1. unsupported 8-cation-layer (111) slab cleaved from ferroelectric o-ZrO2 (Pca21), polar axis [001], positive face: F⁻ added, negative face: O → F, 1 each per 46 Å²: r2SCAN+rVV10 (remark: not checked against measurements) mean bond length of O bound to 4 cations (at the polarization's negative face) 2.19 Å, mean Bader charge of O bound to 4 cations (at the polarization's negative face) -1.34 e
2. M-phase (P21/c) HfO2 (010) film with 6 layers of metal ions and vacuum on both sides, after replacement of 2 O with 2 NH per 26 Å² on each of the two surfaces: r2SCAN+rVV10 (remark: not checked against measurements) mean bond length of O bound to 4 cations (at the surface) 2.22 Å, mean Bader charge of O bound to 4 cations (at the surface) -1.38 e